{"compound": "CaAuMg3", "space_group": "I4mm", "method": "DFT-PBEsol", "atomic volume [Å3/atom]": 24.4}
{"compound": "Cd₂HgS₃", "space_group": "#44", "method": "vdW-DF", "atomic volume [Å3/atom]": 27.1}
{"compound": "Ga₃GeSc₄", "space_group": "#25", "method": "DFT-r2SCAN", "atomic volume [Å3/atom]": 19.7}
{"compound": "Cr₂Ta₅", "space_group": "#166", "system": "-0.75% biaxial strain in the (0001) plane", "method": "DFT-r2SCAN", "atomic volume [Å3/atom]": 16.0}